Q: What does r²SCAN+rVV10 give for the half-Heusler CaAuBi(331) surface?
A: The surface energy σ is 0.92 J/m^2.